AsMgP (space group C222, No. 21) (+2.25% shear strain between [001] and [010]) was studied in MACE-MPA-0 (machine-learned potential), where its strain energy Es equals 0.695 meV per atom and its shearing stress (τ) equals 0.435 GPa.
Within PET-OMat-S (machine-learned potential), Ti3SnO8 (titanium tin oxide) (space group P2, No. 3) (+0.75% uniaxial strain along [100]) is found to have a strain energy Es of 0.324 meV per atom and a tension-positive uniaxial stress of 1.279 GPa.
Within MACE-MPA-0 (machine-learned potential), Ge4IrNi4PdSi2 (space group I4mm, No. 107) (+0.8% biaxial strain in the (100) plane) is found to have a strain energy Es of 0.938 meV per atom and a mean in-plane stress (negative in compression) of 1.341 GPa.
Within MACE-MPA-0 (machine-learned potential), MgAg2MnO4 (space group P2/m) (-0.75% biaxial strain in the (001) plane) is found to have a strain energy Es of 0.981 meV per atom and a mean in-plane stress (negative in compression) of -1.713 GPa.
HfPt2Se5Te (space group P3m1, No. 156) (-1.5% biaxial strain in the (0001) plane) was studied in r2SCAN+rVV10, where its strain energy Es equals 5.275 meV per atom and its mean in-plane stress (negative in compression) equals -2.337 GPa.
CrO8RbS2 (space group P-3, No. 147) (+2.4% shear strain between [0001] and [1-100]) was studied in MACE-MPA-0 (machine-learned potential), where its strain energy Es equals 0.505 meV per atom and its shearing stress (τ) equals 0.455 GPa.
Within PET-OMAD-S (machine-learned potential), cubic cesium lead bromide (space group Pm-3m, No. 221) (-1.5% uniaxial strain along [001]) is found to have a strain energy Es of 1.496 meV per atom and a tension-positive uniaxial stress of -0.811 GPa.
In2B4PSb5 (space group P3m1) (-1.5% biaxial strain in the (0001) plane) was studied in r2SCAN+rVV10 (remark: doubtful), where its strain energy Es equals 1.498 meV per atom.
GeSeSn2Te2 (space group P3m1, No. 156) (-3% biaxial strain in the (0001) plane, other dimensions held) was studied in PET-MAD-S 1.6 (machine-learned potential), where its strain energy Es equals 14.63 meV per atom and its mean in-plane stress (negative in compression) equals -2.773 GPa.
Cd4S2SeTe (space group P3m1, No. 156) (-1% uniaxial strain along [0001]) was studied in r2SCAN, where its strain energy Es equals 0.606 meV per atom and its tension-positive uniaxial stress equals -0.575 GPa.
Within MACE-MPA-0+D3(BJ) (machine-learned potential), Ca3OSi (space group Imma, No. 74) (+2% uniaxial strain along [100], other dimensions held) is found to have a strain energy Es of 3.079 meV per atom and a tension-positive uniaxial stress of 2.310 GPa.
Ta3Pb intermetallic (space group I-42m, No. 121) (-4.5% biaxial strain in the (110) plane) was studied in SevenNet-l3i5 (machine-learned potential), where its strain energy Es equals 20.77 meV per atom and its mean in-plane stress (negative in compression) equals -4.558 GPa.